{"formula": "InCu", "sg": "P63/mmc", "xc": "HSE03", "calculated energy gap [eV]": 0.00}
{"formula": "Mg3ZnGe2O8", "sg": "R-3m", "xc": "DD-r²SCANH+SOC", "calculated energy gap [eV]": 6.06}